DFT results

Crystal & Symmetry & Method & Bandwidth of hyperbolic dispersion [eV] & Average interband ε₂ between 800 and 2500 nm \\
\hline
YAg7Al5 & Imm2, #44 & r²SCAN & 0.00 & 51 \\